First-principles data

With r2SCAN+rVV10, we obtain for a surface O atom (bonded to Cl of the adsorbate; accepting an H bond from O; 1.5 Å above the adsorbate-free surface's top heavy atom) beside reacted ClF3 (split into ClF2O (with O from the slab, on In) and F (on In)) on amorphous InGaZnO4 bearing 6.9 OH groups per square nanometer (adsorbate coverage of 0.86 per nm²) (remark: one small patch, and a learned potential made the glass; the surface is metastable, as it has a lower form; other products may be lower) an O–Cl(ads) bond length of 1.52 angstrom and a hydrogen-bond distance to the H of the donor O–H group of 1.51 angstrom.